{"compound": "Mo1 P1 Re1 Sb3", "space_group": "Cm, #8", "method": "PBEsol", "mean radius of the first coordination shell around the antimony site [Å]": 2.887}
{"compound": "Ca1 Lu2 O4", "space_group": "Fd-3m, #227", "method": "r2SCAN+SOC", "computed lowest direct bandgap [eV]": 4.041}